Calculations on the point defect Pb_{Bi} in Bi3(TeO6)(BO3) (space group P63, #173) (in the growth limit that most favours this defect) with r2SCAN with HSE06 band edges (remark: further charges may be stable) yield a formation energy with Fermi level in mid gap of 0.10 eV.

Calculations on the point defect Co_{Hf} in HfAs2O7 (space group P21/c, #14) (in the growth limit that most favours this defect) with r2SCAN with HSE06 band edges (remark: further charges may be stable) yield a formation energy with Fermi level in mid gap of 1.79 eV.

Calculations on the point defect In_{i} in In2MoO6 (space group P42/mnm, #136) (in the growth limit that most favours this defect) with r2SCAN with HSE06 band edges (remark: further charges may be stable) yield a formation energy with Fermi level in mid gap of -1.76 eV.

Calculations on the point defect Al_{Hf} in Ca2HfZrO6 (space group P21/c, #14) (in the growth limit that most favours this defect) with r2SCAN with HSE06 band edges yield a formation energy with Fermi level in mid gap of 0.18 eV.